Calculated properties

## HfPdCuIn (F-43m)
r2SCAN meta-GGA results
lattice constant a: 6.453 Å
density: 11.45 g/cm³
mean distance to the nearest neighbour: 2.794 Å

## Ga3AlBSb5 (R3m), +2% biaxial strain in the (0001) plane
DFT (PBEsol) results
density of states within about 0.2 eV of the Fermi level: 0.051 states/eV per atom
energy relative to the unstrained cell: 7.806 meV/atom
mean in-plane stress, positive in tension: 2.280 GPa

## V$_8$Pt (I4/mmm)
optB86b-vdW results
computed band gap: 0.0 eV

## Pt$_4$Ag$_3$Sn (I4/mmm), under biaxial strain of -1.2% in the (110) plane
r2SCAN meta-GGA results
remark: doubtful: the k-mesh, or the interpolation on it, may be too coarse
density of states within about 0.2 eV of the Fermi level: 0.324 states/eV per atom

## Sc2OsNi (P4/mmm)
r2SCAN meta-GGA results
lattice constant a: 3.212 Å
lattice constant c: 6.226 Å
density: 8.759 g/cm³
mean distance to the nearest neighbour: 2.751 Å

## BaZrHf$_2$O$_7$ (C2)
r2SCAN meta-GGA results
volume: 13 Å³ per atom

## BiSb (R3m)
PET-MAD-S 1.6 (machine-learned potential) results
volume: 34 Å³ per atom

## CdSnZn2Te4 (Fmm2)
AM05 results
remark: doubtful: it includes the strain energy of another functional's geometry
energy relative to the I-4 order: 12.71 meV/atom